| crystal | symmetry | theory | result |
|---|---|---|---|
| CTGS (TaGa$_3$Ca$_3$Si$_2$O$_{14}$) | - | r2SCAN meta-GGA | highest longitudinal-optic (LO) polar mode frequency 1038 1/cm |
| tetragonal TlAs$_4$F$_{13}$ | I$\bar{4}$ | r2SCAN meta-GGA | ΔH$_f$ -2.25 eV per atom |